DFT results

GaB5As6 in Cm, neutral As vacancy (site 4 of 6), 36-atom cell | DFT-PBE | average nearest-neighbor outward relaxation at the defect site: 0.271 Å | maximum host-atom displacement: 0.358 Å